Simulation summary

We ran DFT-PBEsol on Ta2MoOs in Fm-3m and found that its average DOS within approximately ±0.2 eV of the Fermi level is 0.281 states/eV per atom and its average band velocity magnitude at E$_F$ is 5.254 10⁵ m/s.

We ran MACE-MPA-0 (machine-learned potential) on CaAu$_2$Se$_4$ in I4$_1$/a and found that its wavenumber of the lowest-lying optical phonon at the Brillouin zone centre (negative if imaginary) is 45.51 cm⁻¹.